Calculated properties

At the r²SCAN+rVV10 level, Ba2CaLaSb3 (space group Pnma) shows a net magnetic moment μ of 0.0 μ_B/atom.